- Pt7Ni2 in P-31m, at 2.5 GPa: r2SCAN+rVV10 net magnetic moment 0.44 μB/atom
- ZnPSeS2 in C2/m: rVV10 bulk modulus 32 GPa